Computed values

- YBiI6 (space group R3), sheet, 2 layers: GLLB-SC computed Eg (direct) 4.751 eV
- Sb2S3 (antimony(III) sulfide) (space group C2/m): PBE+D3(BJ) average interlayer spacing 8.930 Å
- ilmenite FeO3Ti, manganese replacing titanium, with 25% manganese: DFT-PBEsol a-axis length 4.991 Å, lattice parameter c 13.86 Å, mean distance between the dopant and its 6 nearest neighbours 1.936 Å, relative change in volume per atom -1.473 %
- xenotime yttrium orthophosphate (space group I4_1/amd): DFT-PBE (remark: doubtful: it includes the strain energy of another functional's geometry) formation energy -3.02 eV/atom
- Cl2Hg3O2(010) (space group P2_1/c), slab thickness = 10.6 Å: DFT (r2SCAN) (remark: doubtful: it includes the strain energy of another functional's geometry) surface formation energy 0.35 J/m^2
- CN2Ti3 (space group C2/m), neutral titanium vacancy (site 1 of 2), 30-atom cell, μi = μi(pure element): DFT (r2SCAN) (remark: doubtful: it includes the strain energy of another functional's geometry) E_f 4.66 eV
- Th2Zn (space group I4/mcm): TPSS electronic density of states near the Fermi level (within about 0.4 eV) 1.126 states/eV per atom
- GeN8Si5 (space group Pm): DFT-PBEsol formation energy -1.07 eV/atom
- ZrO2 (zirconium oxide), thin (100)-oriented layer, around 7 angstroms thick, outermost oxygen swapped out for sulfur: DFT-PBE VBM depth below vacuum 6.62 eV
- BaPb3 (space group Pm-3m): PBE+D3(BJ) electronic density of states near the Fermi level (within about 0.4 eV) 0.430 states/eV per atom
- CuPt-ordered AlInP2(11-20) (space group R3m), slab thickness = 6.1 Å: PBEsol+D3(BJ) electron affinity 4.84 eV
- Ge2NiTi(100) (space group Pmn2_1), slab thickness = 7.7 Å: DFT (r2SCAN) electronic density of states near the Fermi level (within about 0.2 eV) 0.588 states/eV per atom
- MgO4Zn3 (space group P3m1), nitrogen replacing oxygen (site 1 of 4), substitution level 1/16: DFT-PBE a-axis length 3.284 Å, lattice parameter c 10.54 Å, mean distance between the dopant and its 4 nearest neighbours 1.985 Å, relative change in volume per atom 0.114 %
- Nb2InC MAX phase (space group P63/mmc), neutral N interstitial, 32-atom cell, from the pure elements: PET-MAD-S 1.6 (machine-learned potential) E_f 0.55 eV
- GaInN2 (space group Cm): DFT-PBEsol mean In–neighbor distance (4 nearest neighbors) 2.154 Å, mean Ga–neighbor distance (4 nearest neighbors) 1.958 Å
- BaO9Sr2Ti3 (space group P-3m1): rigid-ion Morse (force field) (remark: doubtful: the cell and its end members may not have kept one structure) energy relative to the composition-weighted average of BaTiO3 and SrTiO3 in their Pm-3m forms 3.460 meV per atom
- CdMg2O6Zn3 (space group C2): DFT-PBE crystallographic density Dx 4.851 g/cc, mean nearest-neighbor separation 2.006 Å, a-axis length 10.42 Å, b-axis lattice constant 4.720 Å, lattice parameter c 6.623 Å, lattice angle β of the conventional cell 107.7 °
- HfPtSi (space group Pnma), (010) surface, 7.7 Å film: DFT-PBE (remark: doubtful: it includes the strain energy of another functional's geometry) surface formation energy 2.31 J/m^2
- MoSSe3W (space group Cm): optB88-vdW (remark: doubtful) electron effective mass m* 0.61 mₑ
- CoNi3Si8 (space group Cmmm), Fe substituting for Ni (site 1 of 2), 1 in 6: SevenNet-l3i5 (machine-learned potential) ΔE_sub -0.69 eV
- C8NbSi4Ta3 (space group I-4m2), neutral silicon-on-tantalum antisite defect (site 2 of 2), 32-atom host supercell: WC electronic density of states near the Fermi level (within about 0.4 eV) 0.473 states/eV per atom
- TaSbO5 (space group C2/m), neutral Ta vacancy, 28-atom cell: DFT (r2SCAN) computed largest gap near EF 1.337 eV, computed E_gap (HOMO-LUMO) 0.000 eV
- Al2Se2Te2Zn (space group C2): PBE+D3(BJ) computed largest gap near EF 1.530 eV, computed E_gap (HOMO-LUMO) 1.530 eV
- AlCNbW (space group P6_3mc), neutral aluminum-on-tungsten antisite defect, 32-atom cell, μi = μi(pure element): PET-OMat-S (machine-learned potential) E_f 0.69 eV